Calculated properties

compound  symmetry  case  theory  remark  result
the reaction CH3C(O)CCHC(CCH)CH(CH)CH2* → CH3C(O)CCHC(CCH)CH(C)CH2* + H* on Ru(10-15)  -  -  optB88-vdW//rev-vdW-DF2  not checked against measurements  reaction energy for separately adsorbed reactants and products -0.08 eV
Si(100)-(2×1):H with one H on each dimer atom  -  etch step (*Si)2(*SiH)Si(OH) + H2O(g) + H2O(g) → (*Si)2Si(OH)2 + *SiH2 + H2O(g) (H2O breaking the Si-Si dimer bond, with a second H2O as the proton's relay), cell area 1.18 nm²  rev-vdW-DF2//r2SCAN+rVV10  r2SCAN+rVV10 missed its lab check on barriers  ΔE‡ relative to the adsorbed state 1.26 eV; relative energy of the transition state, with the separated reactants as zero 0.43 eV; reverse activation energy from the adsorbed products 1.63 eV
alpha-quartz SiO2  -  Si-site vanadium, net magnetization 0 μB (q = +1), 1 μB (q = 0)  HSE06  -  generalized coordinate change ΔQ, charge states +1/0 1.80 amu^½ Å; maximum atomic displacement between charge states +1 and 0 0.19 angstrom
cubic BAs  F-43m  interstitial H, neutral, 1 unpaired electron, 1e20 defects/cm³  PBEsol (partly with r2SCAN force constants) + T-matrix and Boltzmann transport  the same calculation in r2SCAN missed its lab check; leaves out scattering by the defect's spin or reorientation; from a small supercell, whose images affect the defect strongly; rough, as an atom is too loosely held to be harmonic  average inverse relaxation time for phonon-defect scattering at 1.5 THz (force-constant change ΔK only) 0.27 ns⁻¹; average inverse relaxation time for phonon-defect scattering at 2 THz (force-constant change ΔK only) 1.0 ns⁻¹; average inverse relaxation time for phonon-defect scattering at 3 THz (force-constant change ΔK only) 12 ns⁻¹; average inverse relaxation time for phonon-defect scattering at 4 THz (force-constant change ΔK only) 86 ns⁻¹; average inverse relaxation time for phonon-defect scattering at 6 THz (force-constant change ΔK only) 32 ns⁻¹; average inverse relaxation time for phonon-defect scattering at 8 THz (force-constant change ΔK only) 24 ns⁻¹